Calculated properties

* AuBe5-type Cu₅Zr: r2SCAN meta-GGA nearest neighbours (Cu–Cu) 2.40 Å, nearest neighbours (Zr–Cu) 2.83 Å
* CuOsF6 (P-31c): r2SCAN+U nearest neighbours (Os–F) 1.91 Å, nearest neighbours (Cu–F) 2.14 Å
* Fe₂GeO₅ (Cmcm, no. 63): r2SCAN+U nearest neighbours (Ge–O) 1.82 Å, nearest neighbours (Fe–O) 1.92 Å
* U₂LaRb₃Se₆ (C2/m, no. 12): r2SCAN+rVV10 nearest neighbours (U–Se) 2.97 Å, nearest neighbours (La–Se) 3.02 Å, nearest neighbours (Rb–Se) 3.41 Å
* V5Mo7 (C2/m): r2SCAN meta-GGA nearest neighbours (V–V) 2.62 Å, nearest neighbours (V–Mo) 2.64 Å
* C6H13Cl2CoN5O4 (P-1): r2SCAN+rVV10 nearest neighbours (Co–O) 2.06 Å, nearest neighbours (H–Cl) 2.18 Å
* La2Au4SnSb (P-3m1): r2SCAN meta-GGA nearest neighbours (Au–Au) 2.90 Å, nearest neighbours (Au–Sn) 2.92 Å, nearest neighbours (Au–Sb) 2.96 Å, nearest neighbours (La–Au) 3.08 Å
* Ce₂C₃ (cerium sesquicarbide) (I-43d, no. 220): r2SCAN meta-GGA nearest neighbours (C–C) 1.37 Å, nearest neighbours (Ce–C) 2.54 Å
* Mn₂YLaSi₂C (Cm, no. 8): r2SCAN meta-GGA nearest neighbours (Mn–C) 1.91 Å, nearest neighbours (Mn–Si) 2.46 Å, nearest neighbours (Y–C) 2.58 Å, nearest neighbours (La–C) 2.72 Å
* RaGdCuO2(BO3) (P4bm): r2SCAN+U nearest neighbours (B–O) 1.38 Å, nearest neighbours (Cu–O) 1.93 Å, nearest neighbours (Gd–O) 2.43 Å, nearest neighbours (Ra–O) 2.81 Å
* CsBiBrF3 (C2/m): r2SCAN meta-GGA nearest neighbours (Bi–F) 2.09 Å, nearest neighbours (Cs–F) 3.00 Å, nearest neighbours (Bi–Br) 3.03 Å
* C₁₁H₉AuCl₃N (P-1, no. 2): r2SCAN+rVV10 nearest neighbours (H–C) 1.08 Å, nearest neighbours (N–C) 1.34 Å, nearest neighbours (C–C) 1.38 Å, nearest neighbours (N–Au) 2.05 Å, nearest neighbours (Au–Cl) 2.28 Å